Computed values

Task: estimate the DFT (PBEsol) result for the neutral U self-interstitial in UCd2O5 in C2/c, no. 15 (pure-element reservoirs, 32-atom supercell).
Answer: formation energy -2.39 eV

Q: What does r2SCAN+SOC give for a neutral Ti-on-Au antisite in Ti3AuH3 in Pm-3n (28-atom cell, from the pure elements) (remark: doubtful: it includes the strain energy of another functional's geometry)?
A: The formation energy is 1.93 eV.

Task: estimate the rev-vdW-DF2 result for a neutral missing Pt atom (site 1 of 4) in ordered PtS1.25Te0.75 in Pm, no. 6 (pure-element reservoirs, 24-atom supercell) (remark: doubtful: it includes the strain energy of another functional's geometry).
Answer: formation energy 2.47 eV

Q: What does MACE-MPA-0 (machine-learned potential) give for a neutral missing N atom in Sr2RuGaN in P4/mmm, no. 123 (pure-element reservoirs, 30-atom supercell)?
A: The formation energy is 2.76 eV.